Relaxed structures from a DFT study of an adatom of N on free-standing monolayer ZrNCl (β)

They can include metastable forms and reference structures, such as a clean host or a free molecule. Learned potentials proposed many of the starting structures, and made any amorphous part.

A slab (Cl54N55Zr54, charge -2, net moment 1 μB), relaxed in r2SCAN+rVV10:
163
Lattice="16.2167 9.3627 0 -16.2167 9.3627 0 0 0 22" pbc="T T F"
Cl -5.412 5.201 7.734
Cl -1.802 5.206 7.735
Cl 1.808 5.201 7.737
Cl 5.417 5.2 7.741
Cl -7.218 8.322 7.739
Cl -3.606 8.329 7.74
Cl 0.001 8.329 7.737
Cl 3.613 8.322 7.739
Cl -12.617 11.435 7.749
Cl -9.016 11.44 7.742
Cl 5.412 11.44 7.74
Cl 9.013 11.435 7.749
Cl 7.195 14.563 7.743
Cl -0.001 2.073 7.755
Cl -10.83 8.317 7.751
Cl 7.225 8.318 7.753
Cl 10.828 8.315 7.782
Cl 14.414 8.325 7.802
Cl -5.404 11.449 7.751
Cl 1.799 11.449 7.754
Cl 12.613 11.436 7.757
Cl -1.802 11.454 7.772
Cl -7.19 14.572 7.765
Cl -3.597 14.572 7.798
Cl -0.008 14.572 7.796
Cl 3.585 14.571 7.765
Cl 1.784 17.678 7.785
Zr -1.8 1.045 9.597
Zr 1.793 1.036 9.584
Zr -7.209 4.162 9.565
Zr -3.609 4.168 9.562
Zr 0.003 4.164 9.562
Zr 3.61 4.162 9.564
Zr 7.209 4.161 9.572
Zr -9.027 7.281 9.567
Zr -5.411 7.284 9.559
Zr -1.8 7.292 9.56
Zr 1.805 7.288 9.559
Zr 5.42 7.277 9.567
Zr 9.037 7.279 9.597
Zr -10.82 10.394 9.572
Zr -7.211 10.403 9.565
Zr -3.605 10.414 9.577
Zr -0.002 10.41 9.577
Zr 3.611 10.403 9.565
Zr 7.213 10.399 9.572
Zr 10.817 10.395 9.584
Zr -5.399 13.523 9.596
Zr 1.793 13.526 9.596
Zr 5.401 13.519 9.572
Zr 3.579 16.641 9.597
Zr -1.8 13.549 9.65
Zr -3.572 16.633 9.657
Zr -0.035 16.63 9.657
N -1.807 3.143 10.008
N 1.81 3.128 10.01
N -7.221 6.247 10.003
N 0.003 6.244 9.999
N 3.607 6.247 10.003
N 7.227 6.244 10.02
N -3.602 6.253 9.999
N -12.625 9.362 10.029
N -9.014 9.36 10.008
N -5.411 9.357 10.005
N -1.807 9.367 10.013
N 1.811 9.366 10.006
N 5.415 9.352 10.008
N 9.01 9.362 10.029
N -10.812 12.473 10.01
N -7.223 12.477 10.011
N -3.606 12.484 10.041
N 0.006 12.477 10.041
N 3.61 12.478 10.011
N 7.214 12.482 10.01
N 10.808 12.481 10.01
N 5.39 15.598 10.02
N -0.004 0.005 10.053
N 12.62 9.375 10.053
N -5.389 15.597 10.063
N -1.807 15.605 10.079
N 1.788 15.604 10.063
N -3.605 4.173 11.726
N 0.006 4.181 11.726
N 3.605 4.164 11.731
N -9.011 7.277 11.733
N -5.414 7.284 11.725
N -1.807 7.275 11.726
N 1.814 7.276 11.725
N 5.413 7.286 11.733
N -10.814 10.408 11.739
N -7.222 10.388 11.728
N -3.604 10.379 11.743
N 0.003 10.386 11.743
N 3.608 10.388 11.728
N 7.214 10.4 11.739
N -9.01 13.52 11.736
N -5.433 13.512 11.743
N 1.832 13.504 11.743
N 5.41 13.528 11.736
N 8.998 13.525 11.731
N -1.807 1.076 11.753
N 1.821 1.056 11.752
N 9.01 7.281 11.763
N 12.603 7.316 11.837
N 10.795 10.426 11.752
N -1.805 13.462 11.817
N 3.594 16.643 11.764
N 0.012 16.686 11.837
Zr 0.016 0.033 12.214
Zr -5.412 3.139 12.179
Zr -1.8 3.144 12.175
Zr 1.806 3.135 12.179
Zr 5.407 3.123 12.179
Zr -7.212 6.242 12.172
Zr -3.61 6.247 12.17
Zr 3.613 6.243 12.172
Zr 7.211 6.238 12.187
Zr 0.003 6.251 12.169
Zr -12.611 9.362 12.199
Zr -9.016 9.358 12.178
Zr -5.412 9.359 12.176
Zr -1.8 9.354 12.185
Zr 1.805 9.355 12.176
Zr 5.41 9.362 12.178
Zr 9.011 9.362 12.2
Zr 12.594 9.393 12.214
Zr -7.21 12.473 12.182
Zr -3.611 12.464 12.217
Zr 0.005 12.467 12.217
Zr 3.61 12.474 12.182
Zr 7.203 12.482 12.179
Zr -5.394 15.6 12.232
Zr 1.787 15.597 12.232
Zr 5.399 15.604 12.187
Zr -1.801 15.598 12.48
Cl 3.616 2.099 14.009
Cl -3.634 2.159 14.014
Cl 0.029 2.159 14.016
Cl -9.005 5.202 14.002
Cl -5.415 5.214 13.999
Cl -1.802 5.215 13.995
Cl 1.811 5.214 13.996
Cl 5.401 5.202 14.004
Cl 8.97 5.191 14.017
Cl -10.8 8.326 14.014
Cl -7.216 8.309 13.998
Cl -3.612 8.298 14.001
Cl 0.007 8.298 14.003
Cl 3.611 8.31 13.998
Cl 7.195 8.326 14.012
Cl -14.395 8.353 14.048
Cl -9.017 11.436 14.003
Cl -5.447 11.38 14.009
Cl -1.802 11.365 14.039
Cl 1.842 11.379 14.007
Cl 5.412 11.436 14.006
Cl 8.997 11.461 14.009
Cl 3.642 14.554 14.016
Cl 10.791 8.353 14.051
Cl -3.788 14.355 14.06
Cl 0.185 14.355 14.063
Cl 14.413 8.822 14.225
N -1.801 16.496 14.266

A slab (Cl54N55Zr54, net moment 1 μB), relaxed in r2SCAN+rVV10:
163
Lattice="16.2167 9.3627 0 -16.2167 9.3627 0 0 0 22" pbc="T T F"
Cl -3.589 2.073 7.813
Cl -0.01 2.075 7.839
Cl -5.416 5.205 7.804
Cl -1.808 5.231 7.821
Cl 5.385 5.19 7.835
Cl 9.005 5.216 7.821
Cl -10.798 8.317 7.808
Cl -7.211 8.332 7.803
Cl -3.613 8.349 7.801
Cl 0.001 8.337 7.808
Cl 3.605 8.299 7.819
Cl 7.218 8.312 7.821
Cl 10.841 8.34 7.834
Cl 14.415 8.34 7.813
Cl 1.808 11.436 7.803
Cl 5.419 11.421 7.807
Cl 9.026 11.431 7.816
Cl -9.029 11.457 7.819
Cl -5.419 11.466 7.807
Cl -1.809 11.458 7.804
Cl 3.622 14.544 7.801
Cl -3.606 14.585 7.816
Cl -0.002 14.554 7.804
Cl 7.217 14.551 7.804
Cl 1.824 17.665 7.821
Cl 3.566 2.074 7.852
Cl 1.777 5.173 7.852
Zr -1.751 1.07 9.573
Zr -3.634 4.199 9.619
Zr 7.185 4.164 9.63
Zr -9.004 7.281 9.61
Zr -5.418 7.305 9.605
Zr -1.81 7.312 9.615
Zr 1.8 7.285 9.625
Zr 5.396 7.262 9.63
Zr 9.011 7.284 9.625
Zr 12.628 7.3 9.632
Zr -10.81 10.4 9.625
Zr -7.215 10.419 9.611
Zr -3.612 10.42 9.607
Zr 0.001 10.409 9.61
Zr 3.613 10.389 9.611
Zr 7.216 10.389 9.616
Zr 10.834 10.408 9.632
Zr -5.414 13.539 9.616
Zr -1.807 13.523 9.612
Zr 1.815 13.502 9.605
Zr 5.416 13.509 9.607
Zr 9.006 13.52 9.612
Zr 0.017 16.6 9.619
Zr 3.625 16.623 9.615
Zr 3.557 4.134 9.66
Zr -0.04 4.186 9.671
Zr -14.413 10.356 9.671
N 1.732 3.081 10.127
N 5.376 3.124 10.093
N -1.876 3.185 10.071
N -7.207 6.239 10.064
N 3.591 6.215 10.093
N 7.207 6.242 10.082
N -3.618 6.288 10.065
N -0.009 6.286 10.079
N 10.821 6.257 10.078
N -12.58 9.333 10.079
N 5.413 9.344 10.073
N -9.003 9.363 10.069
N -5.414 9.385 10.063
N -1.809 9.391 10.064
N 1.805 9.369 10.069
N 9.027 9.364 10.078
N 12.672 9.397 10.102
N -7.22 12.5 10.073
N -3.613 12.499 10.067
N -0.002 12.486 10.064
N 3.619 12.466 10.063
N 7.216 12.468 10.067
N 10.801 12.474 10.081
N -1.815 15.601 10.081
N 1.835 15.569 10.065
N 5.426 15.585 10.064
N 0.018 18.629 10.071
N -0.686 1.685 11.609
N 3.547 4.129 11.82
N -7.213 4.164 11.783
N -3.66 4.236 11.794
N 7.188 4.16 11.796
N -0.016 4.279 11.834
N -9.006 7.283 11.78
N -5.433 7.314 11.778
N -1.822 7.32 11.79
N 1.816 7.304 11.794
N 5.395 7.266 11.796
N 9.008 7.282 11.794
N 12.611 7.297 11.802
N -14.321 10.331 11.834
N -10.786 10.405 11.794
N -7.211 10.42 11.782
N -3.614 10.421 11.778
N 0.002 10.406 11.78
N 3.616 10.392 11.782
N 7.21 10.391 11.784
N 10.822 10.394 11.802
N -5.414 13.533 11.784
N -1.803 13.518 11.783
N 1.815 13.484 11.778
N 5.416 13.507 11.778
N 0.036 16.56 11.795
N 3.626 16.609 11.79
N 14.399 10.394 11.863
Zr -5.416 3.139 12.242
Zr -7.213 6.248 12.236
Zr 7.199 6.237 12.249
Zr 10.808 6.242 12.243
Zr -3.636 6.299 12.237
Zr 5.408 9.347 12.242
Zr -8.996 9.364 12.241
Zr -5.416 9.387 12.236
Zr -1.811 9.388 12.237
Zr 1.809 9.374 12.241
Zr 9.008 9.36 12.243
Zr -7.22 12.494 12.242
Zr -3.611 12.492 12.237
Zr 0.002 12.476 12.236
Zr 3.619 12.463 12.236
Zr 7.211 12.473 12.237
Zr 1.835 15.549 12.237
Zr -1.791 15.587 12.242
Zr 5.423 15.585 12.237
Zr 1.737 3.084 12.275
Zr 5.382 3.115 12.258
Zr -1.827 3.286 12.343
Zr 3.586 6.225 12.258
Zr -0.001 6.315 12.26
Zr -12.551 9.326 12.26
Zr 12.591 9.351 12.274
Zr 0.131 18.622 12.343
Cl 9.007 5.206 14.05
Cl -7.211 8.336 14.044
Cl 7.209 8.318 14.05
Cl -3.626 8.357 14.047
Cl -1.808 11.45 14.043
Cl 1.811 11.434 14.044
Cl 5.416 11.431 14.043
Cl 9.013 11.443 14.044
Cl -5.411 11.459 14.043
Cl 3.622 14.529 14.047
Cl -3.603 14.568 14.044
Cl 7.209 14.556 14.043
Cl -3.605 2.12 14.077
Cl -5.437 5.232 14.052
Cl 1.794 5.228 14.069
Cl 5.395 5.196 14.053
Cl -1.842 5.275 14.087
Cl -10.78 8.299 14.059
Cl 3.608 8.326 14.051
Cl 10.822 8.329 14.056
Cl -0.005 8.361 14.059
Cl -12.594 11.424 14.069
Cl -9.004 11.446 14.051
Cl 0.01 14.522 14.052
Cl 1.845 17.614 14.087
Cl -1.768 17.665 14.077
Cl 0.038 2.103 14.199

A slab (Cl54N55Zr54, net moment 1 μB), relaxed in HSE06:
163
Lattice="16.2183 9.3637 0 -16.2183 9.3637 0 0 0 22" pbc="T T F"
Cl -3.586 2.07 7.827
Cl -5.413 5.203 7.816
Cl -1.807 5.229 7.833
Cl 5.388 5.191 7.844
Cl 9.008 5.218 7.831
Cl -10.799 8.318 7.818
Cl -7.21 8.332 7.813
Cl -3.612 8.35 7.811
Cl 0.001 8.337 7.818
Cl 3.606 8.299 7.829
Cl 7.221 8.314 7.831
Cl 10.845 8.342 7.847
Cl 14.416 8.345 7.827
Cl 1.808 11.438 7.813
Cl 5.42 11.422 7.817
Cl 9.029 11.433 7.827
Cl -9.03 11.458 7.829
Cl -5.418 11.468 7.817
Cl -1.808 11.46 7.814
Cl 3.623 14.546 7.811
Cl -3.604 14.588 7.827
Cl -0.003 14.559 7.816
Cl 7.218 14.552 7.814
Cl 1.824 17.669 7.834
Cl -0.016 2.071 7.851
Cl 3.566 2.074 7.863
Cl 1.778 5.171 7.863
Zr -1.753 1.068 9.582
Zr -3.631 4.197 9.629
Zr 7.187 4.164 9.636
Zr -9.004 7.282 9.617
Zr -5.417 7.306 9.612
Zr -1.81 7.311 9.623
Zr 1.8 7.286 9.632
Zr 5.398 7.263 9.636
Zr 9.013 7.285 9.633
Zr 12.631 7.301 9.642
Zr -10.81 10.401 9.632
Zr -7.214 10.42 9.618
Zr -3.611 10.421 9.613
Zr 0.002 10.41 9.617
Zr 3.614 10.391 9.618
Zr 7.217 10.39 9.623
Zr 10.836 10.409 9.641
Zr -5.413 13.54 9.623
Zr -1.806 13.526 9.62
Zr 1.816 13.504 9.613
Zr 5.418 13.51 9.613
Zr 9.008 13.521 9.62
Zr 0.018 16.606 9.63
Zr 3.625 16.625 9.623
Zr 3.559 4.135 9.667
Zr -0.039 4.185 9.681
Zr -14.415 10.358 9.681
N 1.734 3.081 10.128
N 5.378 3.124 10.092
N -1.874 3.184 10.077
N -7.207 6.24 10.063
N 3.592 6.217 10.092
N 7.208 6.242 10.081
N -3.617 6.289 10.066
N -0.008 6.285 10.079
N 10.822 6.257 10.078
N -12.581 9.335 10.08
N 5.414 9.345 10.071
N -9.003 9.364 10.067
N -5.413 9.386 10.061
N -1.808 9.391 10.063
N 1.806 9.37 10.068
N 9.027 9.365 10.078
N 12.673 9.398 10.106
N -7.22 12.501 10.071
N -3.612 12.5 10.066
N -0.002 12.487 10.063
N 3.62 12.467 10.061
N 7.217 12.47 10.066
N 10.804 12.476 10.082
N -1.814 15.604 10.083
N 1.836 15.571 10.066
N 5.427 15.587 10.063
N 0.018 18.634 10.077
N -0.697 1.678 11.626
N 3.551 4.13 11.81
N -7.213 4.164 11.774
N -3.66 4.237 11.788
N 7.19 4.161 11.785
N -0.015 4.276 11.827
N -9.006 7.284 11.77
N -5.433 7.315 11.768
N -1.82 7.32 11.781
N 1.816 7.304 11.784
N 5.397 7.268 11.785
N 9.009 7.282 11.785
N 12.611 7.296 11.795
N -14.324 10.332 11.827
N -10.786 10.405 11.784
N -7.211 10.421 11.771
N -3.613 10.421 11.768
N 0.003 10.407 11.77
N 3.617 10.393 11.771
N 7.211 10.393 11.775
N 10.822 10.395 11.795
N -5.414 13.533 11.775
N -1.802 13.52 11.774
N 1.816 13.486 11.768
N 5.416 13.509 11.768
N 0.037 16.56 11.788
N 3.627 16.611 11.781
N 14.395 10.392 11.861
Zr -5.417 3.14 12.227
Zr 5.385 3.115 12.241
Zr -7.214 6.249 12.218
Zr 3.588 6.227 12.241
Zr 7.201 6.238 12.232
Zr 10.809 6.242 12.226
Zr -3.636 6.3 12.22
Zr 0 6.313 12.242
Zr -12.552 9.328 12.242
Zr 5.409 9.349 12.223
Zr -8.996 9.365 12.223
Zr -5.415 9.388 12.217
Zr -1.81 9.389 12.219
Zr 1.81 9.375 12.223
Zr 9.008 9.361 12.226
Zr -7.219 12.495 12.223
Zr -3.611 12.493 12.219
Zr 0.003 12.477 12.218
Zr 3.62 12.465 12.217
Zr 7.211 12.475 12.219
Zr 1.836 15.549 12.221
Zr -1.791 15.588 12.228
Zr 5.424 15.586 12.219
Zr 1.742 3.086 12.262
Zr -1.825 3.289 12.329
Zr 12.589 9.349 12.259
Zr 0.135 18.623 12.329
Cl -5.44 5.235 14.033
Cl 1.799 5.231 14.049
Cl 5.397 5.197 14.032
Cl 9.008 5.206 14.029
Cl -10.781 8.301 14.038
Cl -7.212 8.338 14.023
Cl 3.61 8.328 14.03
Cl 7.21 8.32 14.029
Cl 10.822 8.329 14.038
Cl -3.626 8.358 14.027
Cl -0.004 8.361 14.038
Cl -12.59 11.426 14.049
Cl -9.003 11.448 14.03
Cl -1.808 11.449 14.021
Cl 1.813 11.433 14.023
Cl 5.416 11.433 14.022
Cl 9.011 11.445 14.024
Cl -5.411 11.459 14.022
Cl 0.012 14.519 14.033
Cl 3.623 14.529 14.027
Cl -3.603 14.566 14.024
Cl 7.209 14.559 14.021
Cl -3.606 2.123 14.061
Cl -1.841 5.276 14.069
Cl 1.846 17.615 14.069
Cl -1.767 17.664 14.061
Cl 0.049 2.108 14.189

A slab (Cl54N55Zr54, charge +2, net moment 1 μB), relaxed in HSE06:
163
Lattice="16.2183 9.3637 0 -16.2183 9.3637 0 0 0 22" pbc="T T F"
Cl -0.013 2.059 6.922
Cl -1.812 5.141 6.925
Cl -5.413 5.178 6.907
Cl 1.792 5.189 6.909
Cl 5.414 5.203 6.908
Cl -10.811 8.336 6.913
Cl -7.214 8.324 6.909
Cl -3.61 8.291 6.901
Cl -0.015 8.301 6.91
Cl 3.577 8.327 6.904
Cl 7.192 8.325 6.895
Cl 10.822 8.311 6.915
Cl -1.812 11.444 6.914
Cl 8.994 11.444 6.896
Cl 12.614 11.394 6.931
Cl -12.597 11.45 6.906
Cl -8.969 11.471 6.929
Cl -5.404 11.454 6.918
Cl 1.751 11.463 6.929
Cl 5.366 11.458 6.902
Cl -7.176 14.575 6.928
Cl -3.606 14.569 6.936
Cl -0.028 14.572 6.931
Cl 3.555 14.586 6.929
Cl 7.181 14.573 6.904
Cl -1.814 17.673 6.939
Cl 1.789 17.684 6.918
Zr 1.837 1.06 8.678
Zr -3.614 4.129 8.706
Zr -0.004 4.132 8.705
Zr 3.616 4.173 8.688
Zr 7.226 4.173 8.709
Zr -1.808 7.242 8.692
Zr -12.619 7.294 8.705
Zr -9.017 7.291 8.69
Zr -5.42 7.253 8.685
Zr 1.785 7.27 8.69
Zr 5.384 7.29 8.682
Zr 8.976 7.305 8.676
Zr -3.612 10.344 8.671
Zr -10.79 10.415 8.696
Zr -7.194 10.41 8.706
Zr -0.02 10.389 8.703
Zr 3.572 10.408 8.691
Zr 7.167 10.42 8.675
Zr 10.773 10.405 8.683
Zr 14.409 10.373 8.726
Zr -5.389 13.534 8.722
Zr -1.819 13.5 8.705
Zr 1.772 13.533 8.719
Zr 5.377 13.537 8.691
Zr 8.984 13.525 8.681
Zr -3.601 16.637 8.718
Zr 0.006 16.66 8.708
N 1.813 3.13 9.146
N -7.226 6.235 9.141
N 3.594 6.246 9.142
N 7.196 6.25 9.144
N -5.42 9.335 9.142
N -1.803 9.326 9.143
N -12.594 9.371 9.149
N 5.376 9.371 9.137
N 8.975 9.377 9.132
N -3.612 12.436 9.15
N 7.178 12.494 9.137
N 10.791 12.475 9.145
N 0.025 0.015 9.157
N -1.81 3.052 9.186
N 5.428 3.135 9.154
N -3.614 6.205 9.15
N -0.008 6.207 9.152
N -10.828 6.256 9.151
N 10.816 6.278 9.173
N 12.582 9.324 9.183
N -8.992 9.376 9.154
N 1.775 9.356 9.15
N -7.152 12.518 9.191
N -0.051 12.494 9.187
N 3.569 12.495 9.153
N -1.795 15.592 9.166
N 1.764 15.628 9.186
N 1.845 1.065 10.837
N 3.617 4.169 10.844
N -1.811 7.246 10.847
N -9.017 7.29 10.845
N -5.416 7.254 10.841
N 1.785 7.271 10.844
N 5.391 7.291 10.838
N 8.972 7.312 10.832
N -3.611 10.33 10.828
N 3.575 10.408 10.844
N 7.172 10.416 10.833
N 10.769 10.404 10.841
N 5.38 13.534 10.844
N 8.987 13.52 10.838
N -3.61 4.123 10.859
N -0.012 4.124 10.861
N -12.629 7.292 10.86
N 14.401 10.305 10.932
N -10.794 10.416 10.851
N -7.191 10.422 10.861
N -0.024 10.398 10.859
N -8.982 13.536 10.863
N -1.88 13.522 10.937
N 1.771 13.532 10.865
N -5.32 13.582 10.939
N -0.04 16.696 10.932
N -3.564 16.608 11.006
Zr -3.616 12.368 11.249
Zr 0.077 0.049 11.261
Zr -1.811 3.094 11.325
Zr 1.827 3.139 11.298
Zr 5.42 3.132 11.302
Zr -10.817 6.249 11.3
Zr -7.227 6.234 11.294
Zr -3.616 6.213 11.299
Zr -0.006 6.216 11.302
Zr 3.594 6.248 11.295
Zr 7.177 6.257 11.295
Zr 10.738 6.296 11.265
Zr -5.419 9.319 11.296
Zr -1.805 9.311 11.298
Zr 1.786 9.35 11.299
Zr -12.582 9.377 11.302
Zr -8.999 9.369 11.303
Zr 5.374 9.371 11.29
Zr 8.948 9.391 11.288
Zr 12.533 9.385 11.283
Zr -7.19 12.495 11.331
Zr -0.012 12.458 11.331
Zr 3.585 12.486 11.3
Zr 7.177 12.495 11.29
Zr 10.776 12.491 11.295
Zr -1.759 15.57 11.252
Zr 1.81 15.614 11.33
Cl -0.007 2.033 13.113
Cl 3.616 2.09 13.091
Cl -5.423 5.181 13.086
Cl -1.813 5.166 13.095
Cl 1.799 5.191 13.089
Cl 5.411 5.213 13.087
Cl 9.051 5.238 13.106
Cl -14.434 8.347 13.107
Cl -10.81 8.333 13.091
Cl -7.207 8.317 13.088
Cl -3.613 8.294 13.088
Cl -0.016 8.303 13.089
Cl 3.588 8.323 13.084
Cl 7.189 8.334 13.083
Cl 10.787 8.314 13.107
Cl -1.846 11.436 13.105
Cl 1.778 11.436 13.096
Cl 5.382 11.449 13.082
Cl 8.983 11.441 13.083
Cl 12.586 11.403 13.109
Cl -8.989 11.459 13.097
Cl -5.369 11.454 13.102
Cl 0.032 14.532 13.114
Cl 3.59 14.574 13.096
Cl 7.192 14.566 13.084
N -2.362 16.196 13.756
Cl 14.229 8.451 14.062
Cl -2.824 15.378 15.105

A slab (Cl54N55Zr54, charge +2, net moment 1 μB), relaxed in HSE06:
163
Lattice="16.2183 9.3637 0 -16.2183 9.3637 0 0 0 22" pbc="T T F"
Cl 0.008 2.031 6.887
Cl 1.801 5.141 6.881
Cl -9.044 5.224 6.879
Cl -5.422 5.21 6.861
Cl -1.799 5.178 6.864
Cl 5.408 5.198 6.863
Cl -10.809 8.327 6.858
Cl -7.192 8.338 6.863
Cl -3.599 8.324 6.863
Cl 0.003 8.288 6.854
Cl 3.6 8.302 6.863
Cl 7.194 8.333 6.861
Cl 10.808 8.329 6.855
Cl -12.619 11.434 6.869
Cl 1.8 11.44 6.858
Cl 12.607 11.445 6.855
Cl -8.978 11.459 6.854
Cl -5.354 11.476 6.881
Cl -1.795 11.454 6.869
Cl 5.37 11.463 6.879
Cl 8.98 11.462 6.861
Cl -7.186 14.575 6.864
Cl -3.557 14.584 6.888
Cl 0.002 14.575 6.881
Cl 3.59 14.574 6.872
Cl -1.783 17.676 6.868
Cl 1.796 17.68 6.881
Zr -7.227 4.177 8.648
Zr -3.621 4.164 8.64
Zr 7.232 4.18 8.641
Zr 1.806 7.244 8.647
Zr -12.588 7.307 8.641
Zr -5.402 7.293 8.645
Zr -1.806 7.253 8.641
Zr 5.4 7.274 8.645
Zr 9 7.296 8.64
Zr 12.595 7.308 8.64
Zr -0.001 10.343 8.619
Zr -10.76 10.435 8.62
Zr -7.172 10.42 8.647
Zr 7.186 10.413 8.648
Zr 10.78 10.423 8.635
Zr 14.384 10.409 8.64
Zr 1.794 13.491 8.64
Zr 0 4.13 8.664
Zr 3.609 4.136 8.659
Zr -9.001 7.298 8.653
Zr -14.415 10.375 8.676
Zr -3.579 10.413 8.659
Zr 3.595 10.389 8.653
Zr -5.378 13.541 8.665
Zr -1.776 13.539 8.676
Zr 5.386 13.537 8.667
Zr 0.009 16.641 8.658
N 1.803 3.046 9.144
N -5.428 3.134 9.096
N -1.813 3.115 9.102
N 5.428 3.139 9.094
N -3.612 6.237 9.098
N 0 6.205 9.107
N 3.606 6.209 9.106
N -10.839 6.271 9.128
N -7.214 6.259 9.105
N 7.209 6.252 9.098
N 10.813 6.255 9.103
N -1.807 9.335 9.094
N 1.81 9.328 9.094
N -12.573 9.392 9.091
N -8.975 9.375 9.094
N -5.376 9.378 9.107
N 5.389 9.36 9.105
N 8.989 9.376 9.096
N 12.589 9.379 9.091
N -0.004 12.435 9.091
N -7.176 12.504 9.107
N -3.538 12.522 9.144
N 3.567 12.494 9.128
N 7.179 12.502 9.109
N 1.822 15.594 9.097
N -1.776 15.651 9.139
N -0.026 18.683 9.138
N 0.007 4.123 10.817
N 3.6 4.127 10.814
N -7.228 4.175 10.801
N -3.617 4.159 10.796
N 7.232 4.174 10.797
N 1.803 7.249 10.801
N -9.018 7.297 10.809
N -5.404 7.293 10.799
N -1.801 7.256 10.797
N 5.398 7.276 10.799
N 9.006 7.295 10.796
N 12.594 7.31 10.793
N 0.003 10.333 10.777
N -10.749 10.437 10.777
N -7.178 10.42 10.801
N -3.576 10.425 10.814
N 3.588 10.404 10.809
N 7.186 10.415 10.801
N 10.786 10.42 10.792
N 14.383 10.409 10.793
N -5.369 13.539 10.817
N 5.375 13.543 10.817
N -12.641 7.347 10.856
N -14.42 10.292 10.889
N 1.733 13.516 10.855
N -1.706 13.584 10.889
N 0.072 16.606 10.991
Zr -5.429 3.135 11.249
Zr 5.441 3.144 11.25
Zr -1.804 9.322 11.25
Zr 1.808 9.316 11.248
Zr -12.517 9.421 11.193
Zr -8.966 9.383 11.248
Zr 8.987 9.377 11.249
Zr 12.564 9.393 11.247
Zr 16.145 9.385 11.238
Zr -0.001 12.372 11.193
Zr 1.863 15.57 11.153
Zr -1.856 15.659 11.239
Zr -1.826 3.129 11.254
Zr 1.805 3.091 11.285
Zr -3.613 6.237 11.251
Zr -0.001 6.214 11.255
Zr 3.608 6.219 11.256
Zr -10.8 6.259 11.276
Zr -7.206 6.254 11.254
Zr 7.209 6.253 11.251
Zr 10.793 6.259 11.254
Zr -5.384 9.372 11.256
Zr 5.397 9.356 11.254
Zr -7.184 12.5 11.255
Zr -3.576 12.498 11.285
Zr 3.596 12.466 11.275
Zr 7.193 12.494 11.256
Cl -9.029 5.219 13.048
Cl -5.415 5.207 13.039
Cl -1.807 5.183 13.042
Cl 1.803 5.167 13.049
Cl 5.413 5.194 13.042
Cl 9.024 5.216 13.042
Cl -7.201 8.337 13.042
Cl -3.593 8.322 13.042
Cl 0.002 8.3 13.04
Cl 3.596 8.31 13.042
Cl 7.199 8.329 13.039
Cl 10.804 8.337 13.039
Cl 12.598 11.445 13.039
Cl -8.989 11.454 13.041
Cl -5.375 11.461 13.05
Cl 5.382 11.452 13.047
Cl 8.992 11.455 13.038
Cl 3.57 14.586 13.048
Cl -0.008 2.023 13.06
Cl 14.395 8.336 13.053
Cl -10.839 8.352 13.051
Cl -12.603 11.393 13.054
Cl -1.752 11.461 13.053
Cl 1.764 11.453 13.051
Cl -3.558 14.602 13.06
Cl 0.207 14.897 14.412
Cl 1.603 17.319 14.454
N 0.358 16.413 15.146
